Simulation summary

orthorhombic hafnium oxide (HfO2) (Pca21), defect pair of tantalum at the hafnium position and magnesium at the hafnium position, charge -2, spin 1/2, about C1 symmetry, nucleus: O with 1 Ta at 2.03 Å and 2 Hf at 2.11 to 2.15 Å, 2.03 Å from the atom with the most spin by r²SCAN on HSE06 geometries (remark: the electron may be partly the host's own) → electric quadrupole interaction constant eQV_zz/h of O-17 2.34 MHz, integrated spin magnetization in the atom's Voronoi volume 0.044 electrons